{"formula": "tetragonal FeY4Zn3", "sg": "P4/mmm", "case": "point defect Zn_Y (q = 0) (8-fold site), periodic cell with 32 atoms", "xc": "r²SCAN", "electronic DOS in a window of about ±0.4 eV centered on the Fermi energy [states/eV per atom]": 0.753, "near-E_F spin polarization [%]": -17.02, "largest on-site spin moment [μ_B]": 2.840}
{"formula": "A15 InNb3", "case": "point defect Au_In, with 25% gold", "xc": "HSEsol", "electronic DOS in a window of about ±0.4 eV centered on the Fermi energy [states/eV per atom]": 0.967}
{"formula": "TiVAl2", "sg": "I4/mmm", "case": "neutral Al vacancy, 36-atom cell", "xc": "SCAN+rVV10", "electronic DOS in a window of about ±0.4 eV centered on the Fermi energy [states/eV per atom]": 0.683}
{"formula": "(010)-oriented monoclinic AlAs5B2Ga2 surface", "sg": "Cm", "case": "3.7 Å thick", "xc": "LDA", "ionization potential (IP) [eV]": 5.63}
{"formula": "tetragonal Al2Fe2Hf2IrRh", "sg": "P-4m2", "xc": "PET-OMat-S (machine-learned potential)", "atomic volume [Å^3/atom]": 14.6}
{"formula": "hexagonal MoSe2Te4W2", "sg": "P-6m2", "case": "point defect Se_Mo (q = 0), 36-atom supercell, referenced to the pure elements", "xc": "rVV10", "ΔE_f [eV]": 3.74}
{"formula": "tetragonal Nb2TaW5", "sg": "I4/mmm", "xc": "r2SCAN+SOC", "electronic DOS in a window of about ±0.4 eV centered on the Fermi energy [states/eV per atom]": 0.509}
{"formula": "B19 TiAu", "sg": "Pmma", "case": "(100) surface, 13.8 Å film", "xc": "HSE06", "remark": "doubtful: it includes the strain energy of another functional's geometry", "E_surf [J m-2]": 1.60}
{"formula": "trigonal Cl2GeY2", "sg": "P-3m1", "case": "2D sheet, 1 monolayer", "xc": "LDA", "ionization potential (IP) [eV]": 4.74}
{"formula": "rhombohedral CdMg3O7Zn3", "sg": "R3m", "case": "point defect Mg_Zn (q = 0) (site 1 of 3), 42-atom supercell, referenced to the pure elements", "xc": "GAM", "remark": "doubtful: it includes the strain energy of another functional's geometry", "ΔE_f [eV]": -1.89}
{"formula": "trigonal MoNb2Se8W", "sg": "P3m1", "case": "point defect V_Nb (q = 0) (site 2 of 2), 36-atom supercell, referenced to the pure elements", "xc": "rMS-RPBEl", "remark": "doubtful: it includes the strain energy of another functional's geometry", "ΔE_f [eV]": 4.74}
{"formula": "tetragonal CrHfPt6", "sg": "P4/mmm", "xc": "AM05+SOC", "electronic DOS in a window of about ±0.4 eV centered on the Fermi energy [states/eV per atom]": 0.851, "largest on-site spin moment [μ_B]": 2.933, "maximum absolute site-resolved orbital moment m_orb [μ_B]": 0.139}
{"formula": "tetragonal Fe4MnNi4Pd", "sg": "P4mm", "xc": "r²SCAN", "electronic DOS in a window of about ±0.4 eV centered on the Fermi energy [states/eV per atom]": 0.607, "near-E_F spin polarization [%]": -53.66, "largest on-site spin moment [μ_B]": 3.706}
{"formula": "(10-10)-oriented hexagonal AuCuO2 surface", "sg": "P63/mmc", "case": "12.9 Å thick", "xc": "r2SCAN+D4", "theoretical band gap [eV]": 0.00}
{"formula": "Cd3Se2Te", "sg": "Imm2", "case": "S substituting for Se, 1 in 10", "xc": "MACE-MPA-0+D3(BJ) (machine-learned potential)", "substitutional energy [eV]": -0.17}
{"formula": "tetragonal MoTaW6", "sg": "P4/mmm", "case": "point defect Hf_Ta, 1 in every 4 substituted", "xc": "HISS", "electronic DOS in a window of about ±0.4 eV centered on the Fermi energy [states/eV per atom]": 0.270}